According to r²SCAN, Li on the Zn site (Li_{Zn}) in S3SeZn4 (space group P-43m) (an ordered alloy) has a d_NN(Li–S) at q = 0 of 2.35 angstrom and a lithium displacement from the lattice site in the 0 charge state of 0.14 angstrom.
According to r²SCAN ΔSCF on r²SCAN+rVV10 geometries, an O atom (bonded to Mo, and to Zn of the surface; one of 2 alike) of intact adsorbed MoO2Cl2 on bare zinc-blende ZnS(110) (coverage 0.82 per nm²) (remark: its lab check passed, but had no case like this; less sure, as electrons probably drifted into a level that the hole pulls down) has an O 1s BE (vs. E_vac of the adsorbate-free surface, one-point calibration to experiment) of 536.72 eV.
According to ωB97M-V//r²SCAN+rVV10, the reaction O-H* + La(iPrCp)3 → O-La(iPrCp)2* + iPrCpH (first ligand exchange) on hydroxylated hexagonal La2O3(0001) surface with 10.0 OH/nm² (1.20 nm² cell) (remark: r2SCAN+rVV10 missed its lab check on barriers; a higher saddle may lie on the way) has an overall reaction barrier, maximum energy rise from any state to a subsequent state, including product desorption of 1.37 eV.
At the r²SCAN level, an O atom (bonded to 2 In and 1 Ga; 2.85 Å from the defect) at an O vacancy (charge +2; the missing O was bonded to 2 In and 1 Ga; nearest metals Ga at 2.0 Å, In at 2.3 Å, In at 2.5 Å, Ga at 2.7 Å and In at 3.0 Å) in In-Ga-O in the amorphous phase (In:Ga at. ratio 2:1) (remark: such values missed their lab check; a learned potential made the glass) shows a ¹⁷O QCC (C_Q) of 5.08 MHz and an electric-field-gradient (EFG) asymmetry η of 0.12.
According to PBEsol on HSE06 geometries, a pair made of Al on the Zr site and Sc on the Zr site (Al_{Zr}–Sc_{Zr}) in baddeleyite (zirconium dioxide) (charge -1, spin 1/2, about C1 symmetry) (remark: this charge is never the stable one) has a total spin population on the Al atoms of -0.01 electrons, a total spin population on the O atoms of 1.04 electrons, a total spin population on the Sc atoms of -0.01 electrons and a total spin population on the Zr atoms of -0.02 electrons.
According to r²SCAN+rVV10, substitutional Si on the Ga site at the 180° domain wall lying in the (11-20) plane of wurtzite GaN (the armchair inversion boundary, charge +1, one defect per 114 Å² of wall, wall moving held flat) (remark: not checked against measurements) has a barrier to domain-wall motion in the defect-free reference, same wall area of 2.263 eV.
According to DD-RSH-CAM, Gd on the Cd site (Gd_{Cd}) in magnesium cadmium telluride (Mg3CdTe4) (space group P-43m) (an ordered alloy) (remark: spin-orbit coupling matters here, and is left out; a lower state may be missing; a charge may not be stable; this method missed its lab check; 4f levels left out) has a (0/+1) level relative to the valence band maximum of 3.13 eV, a (0/+1) level's depth below the conduction band minimum of 0.23 eV, a (-1/0) level relative to the valence band maximum of 3.21 eV and a (-1/0) level's depth below the conduction band minimum of 0.15 eV.
At the r²SCAN on HSE06 geometries level, a pair made of Hf on the In site and an In vacancy (Hf_{In}–V_{In}) in cubic indium(III) oxide (charge -1, spin 1/2, on the In site with 6 O at a mean 2.18 Å and the In site with 6 O at a mean 2.19 Å, about C1 symmetry, nucleus: O with 4 In at 2.16 to 2.22 Å, 2.66 Å from the atom with the most spin) (remark: this charge is never the stable one) shows a net unpaired spin inside the atomic Voronoi polyhedron of 0.074 electrons.